BeAl2C2 (R3m) (carriers: electrons) was studied in PBEsol, with HSE06's band energies, where its acoustic-phonon resistivity share ρac/ρ for electrons (nearest 5%) equals 15 % and its HSE06 electron DOS effective mass equals 0.64 m_0.